DFT results

Formula & System & Theory & Shortest Mn-Rh contact [Å] & Manganese solute charge by Bader partitioning [e] & Increase in normal expansion over the pure, solute-free grain boundary [Å] & Mn solute magnetic moment [μ_B] \\
\hline
manganese at the Σ5 [001](210) symmetrical tilt grain boundary in fcc rhodium & substitutional at Rh site, 3.1 solute atoms/nm² & r2SCAN & 2.79 & 0.91 & 0.03 & 4.07 \\